First-principles data

[r²SCAN] NiAs-type NiS(11-20), 3.4 Å thick film (remark: doubtful: it includes the strain energy of another functional's geometry): specific surface energy = 0.17 J/m2
[r²SCAN] Mg2ZnSi2(001) [P2/c], 16.7 Å thick film: specific surface energy = 0.77 J/m2
[SevenNet-0 (machine-learned potential)] MoCrC2 [P-3m1], (10-10) surface, 9.7 Å film: specific surface energy = 1.49 J/m2
[GGA-PBE] BaTa2O6(100) [Pbam], 9.1 Å thick film (remark: doubtful: it includes the strain energy of another functional's geometry): specific surface energy = 0.74 J/m2
[PET-MAD-S 1.6 (machine-learned potential)] ordered Ga0.5Al0.5N(11-20) [R3m], 6.3 Å thick film: specific surface energy = 2.22 J/m2
[PW91] baddeleyite-type HfO2(001), 10.3 Å thick film (remark: doubtful: it includes the strain energy of another functional's geometry): specific surface energy = 1.44 J/m2
[GGA-PBE] NbPt2 [Immm], (010) surface, 8.0 Å film: specific surface energy = 2.59 J/m2
[LDA] ordered Ga0.8Al0.2P(11-20) [R3m], 7.6 Å thick film: specific surface energy = 1.00 J/m2
[GGA-PBEsol] cubic AlAs(110), 6.1 Å thick film (remark: doubtful: it includes the strain energy of another functional's geometry): specific surface energy = 0.85 J/m2
[EAM (force field)] Pt(001) [Fm-3m], 11.8 Å thick film: specific surface energy = 1.65 J/m2 [experimental value: Pt (Fm-3m): mean surface energy 2.28 J/m² (solid at melting point)]
[LDA] MnZn(110) [Pm-3m], 4.2 Å thick film (remark: doubtful: it includes the strain energy of another functional's geometry): specific surface energy = 1.98 J/m2
[PET-OMat-S (machine-learned potential)] CdHgZnTe3(010) [Imm2], 9.0 Å thick film: specific surface energy = 0.16 J/m2
[PET-OMat-S (machine-learned potential)] orthorhombic PtSi [Pnma], (010) surface, 7.3 Å film: specific surface energy = 1.40 J/m2
[PET-OMAD-S (machine-learned potential)] VO2(R), (100) facet, 4.6 Å thick film: specific surface energy = 0.86 J/m2
[PET-MAD-S 1.6 (machine-learned potential)] VAl(110) [P4/mmm], 15.1 Å thick film: specific surface energy = 1.92 J/m2
[PET-MAD-S 1.6+D3(BJ) (machine-learned potential)] NbVO5(100) [Pmn2_1], 9.3 Å thick film: specific surface energy = 0.81 J/m2
[MACE-MPA-0 (machine-learned potential)] MnCoSi(100) [Pnma], 8.4 Å thick film: specific surface energy = 2.26 J/m2
[r2SCAN+rVV10] PdNiGeSi [P21], (001) surface, 11.1 Å film (remark: doubtful: it includes the strain energy of another functional's geometry): specific surface energy = 1.26 J/m2
[GGA-PBE] alpha-NaS(10-10) [P-62m], 17.7 Å thick film: specific surface energy = 0.43 J/m2
[PET-OMat-S (machine-learned potential)] ordered Hf0.5Zr0.5(11-20) [P-6m2], 8.0 Å thick film: specific surface energy = 1.76 J/m2
[GGA-PBE] RbNaTiF6(110) [F-43m], 9.0 Å thick film: specific surface energy = 0.26 J/m2
[GGA-PBEsol] LaCoSi [P4/nmm], (100) surface, 6.0 Å film: specific surface energy = 1.36 J/m2
[GGA-PBEsol] delta-WN [P-6m2], (11-20) surface, 5.7 Å film: specific surface energy = 2.02 J/m2
[PET-MAD-S 1.6+D3(BJ) (machine-learned potential)] wurtzite GaP [P63mc], (10-10) surface, 6.6 Å film: specific surface energy = 0.91 J/m2 [experimental value: GaP (zinc-blende, F-43m): surface energy 1.9 J/m² ((110) face)]
[GGA-PBE] ordered CdS0.2Se0.4Te0.4(11-20) [R3m], 4.5 Å thick film: specific surface energy = 0.17 J/m2
[GGA-PBEsol] YAl2N3 [P-3m1], (10-10) surface, 5.4 Å film: specific surface energy = 2.96 J/m2
[MACE-MPA-0 (machine-learned potential)] SbPO4(010) [P2_1/m], 14.6 Å thick film (remark: doubtful): specific surface energy = 0.12 J/m2
[GGA-PBE] ordered In0.75Al0.25P(010) [Cm], 6.2 Å thick film: specific surface energy = 0.68 J/m2
[LDA] CuZr2 [I4/mmm], (110) surface, 4.5 Å film (remark: doubtful: it includes the strain energy of another functional's geometry): specific surface energy = 1.94 J/m2
[GGA-PBEsol] delta′-NbN [P63/mmc], (10-10) surface, 10.2 Å film: specific surface energy = 2.59 J/m2
[SevenNet-l3i5 (machine-learned potential)] ordered Mg0.6Zn0.4O(100) [C2/m], 17.1 Å thick film: specific surface energy = 2.13 J/m2
[SevenNet-l3i5 (machine-learned potential)] rock salt AgCl(001), 5.4 Å thick film: specific surface energy = 0.10 J/m2